1. PbI2 on MoS2: HSE06 with r2SCAN's spin-orbit shift theoretical bandgap of the bottom layer 2.07 eV, theoretical bandgap of the top layer 2.54 eV
2. bilayer with MoSeS on top of SnS: HSE06 with r2SCAN's spin-orbit shift theoretical bandgap of the bottom layer 2.13 eV, theoretical bandgap of the top layer 1.94 eV
3. bilayer with WSe2 on top of Mo0.5W0.5Se2: HSE06 with r2SCAN's spin-orbit shift theoretical bandgap of the bottom layer 1.76 eV, theoretical bandgap of the top layer 1.72 eV
4. bilayer with PtTeSe on top of Mo0.25W0.75S2: HSE06 with r2SCAN's spin-orbit shift theoretical bandgap of the bottom layer 2.05 eV, theoretical bandgap of the top layer 1.13 eV
5. HfNCl on GeSe: HSE06 with r2SCAN's spin-orbit shift theoretical bandgap of the bottom layer 1.82 eV, theoretical bandgap of the top layer 3.37 eV
6. SiH on InSe: HSE06 with r2SCAN's spin-orbit shift theoretical bandgap of the bottom layer 2.39 eV, theoretical bandgap of the top layer 2.91 eV
7. bilayer with ScOBr on top of ZrSSe: HSE06 with r2SCAN's spin-orbit shift theoretical bandgap of the bottom layer 1.38 eV, theoretical bandgap of the top layer 4.83 eV
8. bilayer with BiTeBr on top of BiOI: HSE06 with r2SCAN's spin-orbit shift theoretical bandgap of the bottom layer 2.01 eV, theoretical bandgap of the top layer 1.41 eV